Computed values

NiMgGe [No. 62] | hybrid DFT (HSE06) (remark: not checked against measurements) | resistivity–mean free path product for transport along a, constant-λ approximation 20.6 ×10⁻¹⁶ Ω m² | ρλ along the b axis at constant λ 10.4 ×10⁻¹⁶ Ω m² | (ρ₀λ)_c, constant mean free path 15.1 ×10⁻¹⁶ Ω m² | direction-averaged ρ₀λ product (constant mean free path approximation) 14.2 ×10⁻¹⁶ Ω m²
PtYSi [No. 62], r2SCAN cell and atomic positions, with c > a > b | DFT-PBEsol | resistivity–mean free path product for transport along a, constant-λ approximation 22.0 ×10⁻¹⁶ Ω m² | ρλ along the b axis at constant λ 10.8 ×10⁻¹⁶ Ω m² | (ρ₀λ)_c, constant mean free path 21.9 ×10⁻¹⁶ Ω m² | resistivity-mean free path product ρλ in the constant-λ approximation (from the orientationally averaged conductivity) 16.4 ×10⁻¹⁶ Ω m²
CsRu2As2 [I4/mmm], r2SCAN structure | r2SCAN with spin–orbit coupling | resistivity–mean free path product for transport along a, constant-λ approximation 16.2 ×10⁻¹⁶ Ω m² | (ρ₀λ)_c, constant mean free path 80.8 ×10⁻¹⁶ Ω m² | resistivity-mean free path product ρλ in the constant-λ approximation (from the orientationally averaged conductivity) 22.1 ×10⁻¹⁶ Ω m²
dititanium carbide [No. 227], relaxed using the r2SCAN functional | DFT (r2SCAN) | ρ₀λ figure of merit in the constant-mean-free-path approximation 24.0 ×10⁻¹⁶ Ω m²